[mBEEF] HfTiMoPd(110) slab (P4mm, no. 99), 9.1 Å thick film: density of states within about 0.2 eV of the Fermi level = 0.887 states/eV per atom
[r²SCAN] BaRh2GeP(100) slab (I4mm, no. 107), 4.0 Å thick film (remark: doubtful): density of states within about 0.2 eV of the Fermi level = 0.604 states/eV per atom
[r2SCAN+rVV10] Pt2NiSi4(11-20) slab (R-3m, no. 166), 9.4 Å thick film: density of states within about 0.2 eV of the Fermi level = 0.399 states/eV per atom
[r2SCAN+D3(BJ)-ATM+SOC] TiIrPt (P6_3/mmc, no. 194): density of states within about 0.2 eV of the Fermi level = 0.601 states/eV per atom
[HISS] Sn2Se3 (R-3m, no. 166), two-dimensional structure, 2-layer: density of states within about 0.2 eV of the Fermi level = 0.268 states/eV per atom
[WC] LiCrSe2, (11-20) film, about 7 Å thick ({110} on the underlying cubic axes), with Cu for the outermost Li: density of states within about 0.2 eV of the Fermi level = 0.271 states/eV per atom, spin polarisation near the Fermi level = 100 %, largest spin moment on one atom = 3.199 μB
[r2SCAN+SOC] La4RuIr (Cmmm), (100) surface, 4.7 Å film (remark: doubtful): density of states within about 0.2 eV of the Fermi level = 1.059 states/eV per atom
[r2SCAN+rVV10] BaSc4Al5 (P4/mmm), (101) surface, 13.6 Å film: density of states within about 0.2 eV of the Fermi level = 0.631 states/eV per atom
[r²SCAN] Zr3VIn2C2 (P3m1), (11-20) surface, 4.9 Å film: density of states within about 0.2 eV of the Fermi level = 0.690 states/eV per atom
[HSE] Fe4Pd4Ni(001) slab (I4/mmm, no. 139), 7.2 Å thick film (remark: doubtful: the run may have ended in a false, metastable or unconverged electronic or spin state): density of states within about 0.2 eV of the Fermi level = 0.272 states/eV per atom, spin polarisation near the Fermi level = -21.54 %
[HSE06+D3(BJ)] ZrSnTe4 (P2/m, no. 10), two-dimensional structure, 2-layer (remark: doubtful: the cells may differ in a second way, such as a distortion that only some of them made, so their differences needn't come from the stated change): density of states within about 0.2 eV of the Fermi level = 0.193 states/eV per atom
[optB86b-vdW] MgYPt2, (110)-oriented slab, ca. 7 Å thick, outermost magnesium exchanged for cadmium: density of states within about 0.2 eV of the Fermi level = 0.273 states/eV per atom